## SnCs2Cl4Br2 (space group I4/mmm, #139), neutral Cs_i, 36-atom cell, from the pure elements
PBEsol results
defect formation enthalpy ΔHf: -0.64 eV

## ZnTi3N (space group P6_3/mmc, #194), neutral N_Zn, 30-atom cell, from the pure elements
PBEsol results
defect formation enthalpy ΔHf: 0.47 eV

## GaBP2 (space group Pm, #6), neutral Ga_i, 24-atom cell, from the pure elements
r²SCAN results
defect formation enthalpy ΔHf: 4.78 eV

## PtIr5Sc6 (space group Cmmm, #65), neutral Sc_Ir (site 3 of 3), 36-atom cell, from the pure elements
r²SCAN results
defect formation enthalpy ΔHf: 2.44 eV

## filled beta-Mn-type Ni2Mo3N, neutral C_i, 24-atom cell, from the pure elements
BEEF-vdW results
remark: doubtful: it includes the strain energy of another functional's geometry
defect formation enthalpy ΔHf: 2.32 eV

## WTi2Si2 (space group P4/mbm, #127), neutral v_Ti, 30-atom cell, from the pure elements
r²SCAN+SOC results
remark: doubtful: it includes the strain energy of another functional's geometry
defect formation enthalpy ΔHf: 3.74 eV

## ZrPdF6 (space group R-3, #148), neutral v_Zr, 32-atom cell, from the pure elements
MACE-MPA-0 (machine-learned potential) results
remark: doubtful
defect formation enthalpy ΔHf: 14.36 eV

## AlPtMo6 (space group P-4m2, #115), neutral Mo_Al, 32-atom cell, from the pure elements
HSE06 results
remark: doubtful: it includes the strain energy of another functional's geometry
defect formation enthalpy ΔHf: 1.36 eV

## NiRh4Si2 (space group R-3m, #166), neutral v_Rh (5-fold site), 28-atom cell, from the pure elements
LDA results
remark: doubtful: it includes the strain energy of another functional's geometry
defect formation enthalpy ΔHf: 0.85 eV

## SrPdMnGe2 (space group I-4m2), neutral Pd-on-Ge antisite, 25-atom cell, from the pure elements
vdW-DF-C09 results
remark: doubtful: it includes the strain energy of another functional's geometry
defect formation enthalpy ΔHf: 0.84 eV

## ZnV4C2S (space group P-6m2, #187), neutral Zn_C, 32-atom cell, from the pure elements
PBEsol results
defect formation enthalpy ΔHf: 4.89 eV

## TaWSe4 (space group P-6m2), neutral Se-on-W antisite, 24-atom cell, from the pure elements
rev-vdW-DF2 results
defect formation enthalpy ΔHf: 4.10 eV